First-principles data

optB86b-vdW on r2SCAN geometries gives Li migration by the vacancy mechanism in Ni2Al3 (P-3m1) (on Al's site, paired with a vacancy of Al) (remark: the same calculation in r2SCAN missed its lab check; an upper bound) a Q at fixed vacancy concentration of 0.64 eV.
HISS gives substitutional C on an O site with added F near the amorphous HfO2/amorphous In2O3 interface (2.3 Å deep in a-In2O3, measured from interface 1) (remark: one site in one model; shallow levels aren't counted; includes a wider rearrangement of the stack) an only stable charge state within the gap of amorphous In2O3 of 5 e.
PBEsol ΔSCF on r2SCAN+rVV10 geometries predicts that a C atom (in C11H20O2; bonded to 4 C; one of 2 alike) of reacted 2,2,6,6-tetramethyl-3,5-heptanedione (enol) (turned into C12H23O2 (with CH3 from the slab, on Si)) on CH3-terminated amorphous SiO2 (4.1 Si-CH3 nm⁻²) (surface coverage 0.34 nm⁻²) (remark: not checked against measurements; one small patch, and a learned potential made the glass; other products may be lower) has a core-level C 1s binding-energy shift (relative to C bonded to 4 C in gaseous Hthd, a mean over 2 such atoms) of -1.15 eV.
HSE06-D3(BJ)//r2SCAN+rVV10 predicts that the reaction CH3* + H* → CH4(g) (recombinative desorption) at two bonded surface atoms (B-CH3 and N-H) on otherwise clean GaN(10-10) (1.32 nm² cell) (remark: not checked against measurements) has a reaction energy including product desorption of 0.62 eV, a surface reaction energy excluding product desorption of 0.34 eV and an E_des (product) of 0.28 eV.
harmonic transition-state theory on optB88-vdW//rev-vdW-DF2 predicts that the reaction RuCp2* → Ru(Cp)* + (Cp)* on Ru(0001) precovered with 7.5 CO per nm² (A = 1.59 nm²) (remark: the same calculation in rev-vdW-DF2 missed its lab check on clean surfaces' barriers; any barrier to entering the layer is left out; DFT didn't follow the whole path; may be too fast, as any rise to the separated fragments isn't counted) has a log10 of the reactive sticking probability at 300 °C, assuming no blocking by the layer of -1.7.
r2SCAN+rVV10 on r2SCAN geometries gives the recoil ejection of Zr from the surface of hydroxylated m-ZrO2 (-111) bearing 4.5 bridge-bonded OH groups per nm² (T = 0 K, cell area A = 1.33 nm², outward recoil ⊥ surface, Zr bound to 6 substrate O atoms, height −2.05 Å relative to the topmost atom) (remark: not checked against measurements; the free atom's calculated spin isn't the real one's) an unrelaxed removal energy of neutral Zr (all atoms fixed) of 23.78 eV.
r2SCAN predicts that one O atom captured by the Co monovacancy in CoSi2 (Fm-3m, No. 225) (nearest neighbors of O: 2 Si) has an O LVM energy (lowest of 3 modes, fixed host) of 26 meV, an intermediate ħω of the three localized O modes in a rigid host lattice of 55 meV and a highest O vibrational frequency ħω in the rigid-lattice approximation of 69 meV.
HSE06 predicts that the Si_N–C_N complex in β-Si3N4 (P63/m, No. 176) (charge +1, spin 1/2, on the N site with 3 Si at a mean 1.73 Å and the N site with 3 Si at a mean 1.73 Å, about C1 symmetry, nucleus: Si with 1 C at 1.88 Å and 3 Si at 2.21 to 2.32 Å, part of the defect and with the most spin) (remark: this charge is never the stable one; the isotropic part lacks core polarization) has a smallest-magnitude principal value of the ²⁹Si hyperfine tensor of 73.2 MHz, a ²⁹Si principal hyperfine coupling constant (intermediate in magnitude) of 75.2 MHz and a largest-magnitude principal value of the ²⁹Si hyperfine tensor of -91.6 MHz.
PW6B95-D3(BJ)//ωB97X-D3(BJ) predicts that the gas-phase ligand exchange Ni(dmap)2 + AlH3 → NiH(dmap) + AlH2(dmap) (dmap: 1-dimethylamino-2-propoxide) (remark: not checked against measurements; the saddle lies below the separated products; spin-contaminated) has an enthalpy barrier at 298 K with respect to the free reactants on the singlet potential energy surface of -160.1 kJ/mol.
r2SCAN-D4//ωB97X-D3(BJ) gives gaseous VH2 (name: vanadium dihydride) (remark: not checked against measurements; this method's vertical and adiabatic electronic energies are in an impossible order, so at least one is poor) a vertical EA of 0.82 eV and an adiabatic electron affinity (EA_a) of 0.76 eV.
HSE06 on r2SCAN geometries predicts that an O atom (bonded to 3 Ga at 1.86 to 1.91 Å) in amorphous Ga-Zn mixed oxide with a molar Ga-to-Zn ratio of 2:1 (quenched sample no. 4, free of defects) (remark: such values missed their lab check; a learned potential made the glass) has an electric quadrupole coupling constant C_Q of the O-17 nucleus of 4.13 MHz.
r2SCAN gives a B_i center in Mo3Al (Pm-3n, No. 223) (energetically preferred site, B with 5 Mo and 2 Al neighbors) a B LVM energy (lowest of 3 modes, fixed host) of 49 meV, an intermediate ħω of the three localized B modes in a rigid host lattice of 55 meV and a highest B vibrational frequency ħω in the rigid-lattice approximation of 124 meV.
r2SCAN gives Zn interstitial at the As-core Lomer dislocation in GaAs (F-43m, No. 216) (Burgers vector 1/2⟨110⟩, line along ⟨110⟩, glide plane (001), core structure: 5/7 ring, one defect per 16.0 Å of line) (remark: the crystal between the cell's cores is strongly sheared) a Zn nearest-neighbour distance at the dislocation core (q = 0) of 2.40 Å, a net atomic charge of Zn at the dislocation core from Löwdin population analysis, charge state 0 of 1.21 e, a lowest-energy site to core center distance (q = 0) of 3.6 Å and an excess Voronoi volume, in the undecorated dislocation core, of the lowest-energy site for defect charge 0 of 11.6 %.
HSE06 on r2SCAN geometries gives an O atom (bonded to 4 In; 3.70 Å from the defect) at an O vacancy (charge 0; the missing O was bonded to 2 In and 1 Ga; nearest metals Ga at 1.5 Å, In at 1.8 Å, In at 2.3 Å, Ga at 3.4 Å and Ga at 3.4 Å) in amorphous In-Ga mixed oxide with a molar In-to-Ga ratio of 1:2 (remark: such values missed their lab check; a learned potential made the glass) an electric quadrupole coupling constant C_Q of the O-17 nucleus of 4.86 MHz.
r2SCAN on r2SCAN+rVV10 geometries gives the reaction Ga-O + H2O → Ga-OH + H-O of one molecule with one Ga-O bond in InGaZnO4 (amorphous) (reaction at Ga in 4-fold O coordination, cleaving a representative 1.84 Å bond to O that is linked to 2 Ga and 1 Zn at 118° and 122° to the cleaved bond) (remark: barely checked against measurements; a learned potential made the glass; other bonds change too; probably about 0.2 eV too low, to judge by coupled cluster on molecules; the search is unsure in glasses with a metal; includes the molecule's move from another atom, where it may react more easily; the attacked bond doesn't fully break) an activation energy relative to the molecule's lowest-energy state next to the bond of 0.20 eV.
r2SCAN ΔSCF on r2SCAN+rVV10 geometries predicts that a surface Cu atom (bonded to O, and to F of the adsorbate; 0.7 Å below the adsorbate-free surface's top heavy atom) beside reacted HF (split into F (on Cu) and H (on O)) on pristine Cu2O (111) facet (surface coverage 0.81 nm⁻²) (remark: its lab check passed, but had no case like this; another termination may be more stable; the surface is metastable, as it has a lower form; includes a rearrangement of the slab; other products may be lower; less sure for a transition metal in a compound) has a binding energy offset of the copper 2p3/2 photoemission peak from the substrate's own peak of -0.04 eV, an initial-state contribution to the Cu 2p3/2 core-level shift relative to the substrate peak of -0.23 eV and a final-state component of the Cu 2p3/2 CLS (referenced to the substrate line) of 0.19 eV.
r2SCAN ΔSCF on r2SCAN+rVV10 geometries predicts that a B atom (bonded to 3 F, and to N of the surface) of intact adsorbed BF3 on Si(100)-(2×1), with one NH2 and one H on each dimer, and every NH2 on the same side of the row (coverage 0.85 per nm²) (remark: its lab check passed, but had no case like this) has a B 1s core-level binding energy (CLBE, from the surface's pre-adsorption vacuum level, aligned to one measured peak) of 198.10 eV.
HSE06 ΔSCF on r2SCAN+rVV10 geometries gives a C atom (bonded to 3 H and C; 3.3 Å above the adsorbate-free surface's top heavy atom) of intact adsorbed acetylacetone (enol) on hydroxylated α-Al2O3(1-102), with 4.1 terminal OH and 4.1 bridging OH per nm² (coverage 0.82 per nm²) (remark: at best metastable, as a reacted form is lower) a C 1s core-level binding energy (CLBE, from the surface's pre-adsorption vacuum level, aligned to one measured peak) of 291.00 eV.
r2SCAN+rVV10 gives a slab model of the orthorhombic Pca21 Hf0.5Zr0.5O2 (100) surface (free-standing, 6 cation layers) (polar axis c, Hf and Zr in alternate planes, 1×2 cell, bare, doped with 1 N for O and 1 F for O per 51 Å² cell, dopants in the middle layers) (remark: not checked against measurements; the doped film is only metastable; its sign can depend on which middle layer the dopants took) a ΔE_vac(doped) − ΔE_vac(undoped), both taken as the originally higher-E_vac face minus the originally lower one of -0.43 eV.
r2SCAN+rVV10 gives a C atom (bonded to 3 H and Pt; one of 2 alike) of intact adsorbed Pt(MeCp)Me3 on clean m-HfO2(-111) (surface coverage 0.76 nm⁻²) a length of the C–H bond of 1.09 Å, a length of the C–Pt bond of 2.07 Å and a vertical distance above the highest heavy atom of the adsorbate-free surface of 3.5 Å.
PBEsol on r2SCAN+rVV10 geometries predicts that a short-circuited TiN(111)/Hf0.5Zr0.5O2(001)/TiN(111) capacitor with a polar Pca2_1 film and N-terminated electrodes (8 cation planes thick, ordered alloy, rock-salt TiN strained to fit the film, abrupt single-domain model, polarization counted from cubic fluorite, with 1/2 O added and 1/2 H added for each outermost cation at its top interface) (remark: not checked against measurements; an electrode reconstructed; such voltages were far off in lab checks, mostly with the wrong sign) has a V_built-in (top-electrode minus bottom-electrode electron barrier, zero electric displacement) of -0.34 V.
LAK on r2SCAN geometries gives an O atom (bonded to 1 In and 2 Ga; 2.83 Å from the defect) at an O vacancy (charge 0; the missing O was bonded to 1 In and 2 Ga; nearest metals In at 1.3 Å, Ga at 1.6 Å, In at 3.5 Å, Ga at 3.5 Å and Ga at 3.5 Å) in amorphous In-Ga mixed oxide with a molar In-to-Ga ratio of 1:1 (remark: such values missed their lab check; a learned potential made the glass; includes a lasting rearrangement of the glass) an electric quadrupole coupling constant C_Q of the O-17 nucleus of 5.28 MHz.
G0W0@ωB97X-D3(BJ)//ωB97X-D3(BJ) gives gaseous Nb(OEt)4 (name: tetraethoxoniobium) (remark: not checked against measurements) a binding energy of occupied level 7, counted from the highest, with levels of like energy grouped of 11.1 eV, a binding energy of occupied level 8, counted from the highest, with levels of like energy grouped of 11.4 eV, a binding energy of occupied level 9, counted from the highest, with levels of like energy grouped of 13.2 eV, a binding energy of occupied level 10, counted from the highest, with levels of like energy grouped of 13.4 eV, a binding energy of occupied level 11, counted from the highest, with levels of like energy grouped of 13.6 eV and a binding energy of occupied level 12, counted from the highest, with levels of like energy grouped of 14.2 eV.
r2SCAN on r2SCAN+rVV10 geometries gives reacted F2 (split into HF (with H from the slab, with no bond to the surface) and F (on Ge)) on Ge(100)-(2×1), with one H on each dimer atom (coverage 0.78 per nm²) (remark: other products may be lower) a vacuum level with the adsorbate relative to that of the adsorbate-free surface of 0.26 eV.